HSE06 hybrid DFT predicts that WRuAg2 (space group Cmcm, #63) has an E_f of 0.59 eV per atom.